First-principles data

CaCu2F8 (I422) | r2SCAN + SOC (remark: The undoped crystal's own electrons and holes change the coefficient by 10 μV/K or more up to 10¹⁸ per cm³ at 900 K, and the second set's often at heavier doping and lower temperature too. Those values hang on the gap, and on giving electrons and holes the same relaxation time. r2SCAN usually makes a gap too narrow. HSE06 gives these bands a gap of 3.84 eV; The holes are so heavy that they may hop rather than move in bands, which the calculation assumes) | Seebeck coefficient along a at zero doping and T = 900 K: 47 μV/K | intrinsic c-axis thermopower at 900 K: -979 μV/K
kesterite Cu₂ZnGeSe₄ | r2SCAN + SOC (remark: The undoped crystal's own electrons and holes change the coefficient by 10 μV/K or more up to 10¹⁹ per cm³ at 600 K and up to 10²⁰ at 900 K, and the second set's often at heavier doping and lower temperature too. Those values, of which some even have their sign reversed, hang on the gap, and on giving electrons and holes the same relaxation time. r2SCAN usually makes a gap too narrow. HSE06 gives these bands a gap of 0.99 eV) | thermoelectric power of the undoped crystal at room temperature: -371 μV/K | thermoelectric power of the undoped crystal at 600 K: -192 μV/K | thermoelectric power of the undoped crystal at 900 K: -127 μV/K
Sr2Ca3Sb4 (P21/c) | r2SCAN + SOC (remark: The undoped crystal's own electrons and holes change the coefficient by 10 μV/K or more up to 10¹⁸ per cm³ at 300 K, up to 10²⁰ at 600 K and up to 10²⁰ at 900 K, and the second set's often at heavier doping and lower temperature too. Those values, of which some even have their sign reversed, hang on the gap, and on giving electrons and holes the same relaxation time. r2SCAN usually makes a gap too narrow. HSE06 gives these bands a gap of 0.52 eV) | thermoelectric power of the undoped crystal at room temperature: -76 μV/K | thermoelectric power of the undoped crystal at 600 K: -88 μV/K | thermoelectric power of the undoped crystal at 900 K: -93 μV/K
SrNiC₂ (strontium nickel carbide) (Amm2) | r2SCAN + SOC (remark: The undoped crystal's own electrons and holes change the coefficient by 10 μV/K or more up to 10¹⁹ per cm³ at 300 K, up to 10²⁰ at 600 K and up to 10²¹ at 900 K, and the second set's often at heavier doping and lower temperature too. Those values, of which some even have their sign reversed, hang on the gap, and on giving electrons and holes the same relaxation time. r2SCAN usually makes a gap too narrow. HSE06 gives these bands a gap of 0.51 eV) | intrinsic c-axis thermopower at room temperature: 219 μV/K | intrinsic c-axis thermopower at 600 K: 206 μV/K | intrinsic c-axis thermopower at 900 K: 208 μV/K
Zr₂TiPd₄Sb₄ (zirconium titanium palladium antimonide) (I4̄2m) | r2SCAN + SOC (remark: The undoped crystal's own electrons and holes change the coefficient by 10 μV/K or more up to 10¹⁸ per cm³ at 600 K and up to 10¹⁹ at 900 K, and the second set's often at heavier doping and lower temperature too. Those values hang on the gap, and on giving electrons and holes the same relaxation time. HSE06 gives these bands a gap of 0.79 eV) | thermoelectric power of the undoped crystal at room temperature: 258 μV/K | thermoelectric power of the undoped crystal at 600 K: 99 μV/K | thermoelectric power of the undoped crystal at 900 K: 43 μV/K
BaHfOS₂ (P4/mmm) | r2SCAN + SOC | Seebeck coefficient along a at zero doping and T = 900 K: -585 μV/K | intrinsic c-axis thermopower at 900 K: 342 μV/K
NbO₂ (niobium oxide) (C2/m) | r2SCAN + SOC (remark: The undoped crystal's own electrons and holes change the coefficient by 10 μV/K or more up to 10²¹ per cm³ at 300 K, up to 10²¹ at 600 K and up to 10²¹ at 900 K, and the second set's often at heavier doping and lower temperature too. Those values, of which some even have their sign reversed, hang on the overlap, and on giving electrons and holes the same relaxation time. r2SCAN can close a real gap. HSE06 gives these bands a gap of 0.33 eV) | thermopower S (undoped, best-conducting direction, 300 K): -39 μV/K | thermopower S (undoped, best-conducting direction, 600 K): -62 μV/K | thermopower S (undoped, best-conducting direction, 900 K): -74 μV/K | intrinsic thermopower along the second most conductive direction at room temperature: 40 μV/K | intrinsic thermopower along the second most conductive direction at 600 K: 14 μV/K | intrinsic thermopower along the second most conductive direction at 900 K: -3 μV/K
BaCaMgP₂ (barium calcium magnesium phosphide) (Cmc2₁) | HSE06 + SOC | thermoelectric power of the undoped crystal at 900 K: -233 μV/K